First-principles data

CuH (space group P63mc), -2.4% biaxial strain in the (0001) plane | LDA | energy relative to the unstrained cell: 4.551 meV/atom | mean in-plane stress, positive in tension: -4.114 GPa
Fe2Pd3Ni3 (space group Pmmm) | GAM | volume: 13.4 Å³/atom
hafnium(IV) sulfide (HfS2) (space group Pca21) | r2SCAN | calculated band gap: 1.49 eV; vs lab value: HfS2 (P-3m1): band gap 1.96 eV
Ir4MgZnTi2 (space group I4/mmm) | r2SCAN | density: 13.78 g/cm³ | mean distance to the nearest neighbour: 2.654 Å | lattice constant a: 6.042 Å | lattice constant c: 6.299 Å | mean distance from the Ti site to its 8 nearest neighbours: 2.654 Å
Hf4SnS4Se6 (space group P3m1), +2% uniaxial strain along [1-100] | r2SCAN+rVV10 | volume: 24.6 Å³/atom
Zr2RuGe2 (space group P4/mbm), +1% uniaxial strain along [110], other dimensions held | HSE06 | density of states within about 0.2 eV of the Fermi level: 0.239 states/eV per atom | energy relative to the unstrained cell: 1.779 meV/atom | uniaxial stress, positive in tension: 3.255 GPa
RuWO5 (space group Amm2), +1.5% biaxial strain in the (100) plane | HSE03 | density of states within about 0.2 eV of the Fermi level: 0.138 states/eV per atom
In3GaAs2Sb2 (space group Amm2), +1% biaxial strain in the (010) plane | PBEsol | energy relative to the unstrained cell: 1.746 meV/atom | mean in-plane stress, positive in tension: 0.927 GPa